Calculated properties

r2SCAN+rVV10 predicts that NaTlBa2Br6 (R3) has a ΔHf of -2.0 eV per atom.